Calculated properties

Q: What does r²SCANh give for InSbSTe2 [C2/m]?
A: The calculated Eg is 0.9 eV.

Q: What does DFT (PBEsol) give for Ba2CaSnSe3S [Pm]?
A: The calculated Eg is 1.3 eV.

Q: What does HSE06 hybrid DFT give for Cd2Hg2SSe3 [P3m1]?
A: The calculated Eg is 0.6 eV.

Task: estimate the HSE06 hybrid DFT result for hafnium zirconium molybdenum nitride (HfZr2MoN4) [I4/mmm].
Answer: calculated Eg 0.0 eV

Task: estimate the GW (G0W0 from r²SCAN) result for Ba5AsP7 [Cm] (lattice parameters set to Ca5AsP7 values).
Answer: calculated Eg 0.8 eV

Task: estimate the optB86b-vdW result for zirconium niobium tungsten nitride (ZrNbWN3) [P-3m1].
Answer: calculated Eg 0.0 eV

Task: estimate the HSE06 hybrid DFT result for AuAgInSn3 [Pmm2].
Answer: calculated Eg 0.0 eV

Q: What does HSE06 hybrid DFT give for TiNbCN [P4mm]?
A: The calculated Eg is 0.0 eV.

Q: What does HSE12s give for CdHg4SeTe4 [R3m] (under biaxial strain of +4.5% in the (11-20) plane, other dimensions fixed)?
A: The calculated Eg is 0.0 eV.

Task: estimate the HSE06 hybrid DFT result for Zn5Se4Te [I-4m2] (-2% biaxial strain in the (100) plane).
Answer: calculated Eg 2.0 eV

Task: estimate the CAM-B3LYP result for ordered MgS0.2Se0.8 [I4/mmm] (-0.75% (001) biaxial strain) (remark: doubtful: the k-mesh, or the interpolation on it, may be too coarse).
Answer: calculated Eg 6.2 eV

Q: What does LDA+SOC give for Al2BAs3 [I-4m2] (-0.75% (001) biaxial strain)?
A: The calculated Eg is 0.6 eV.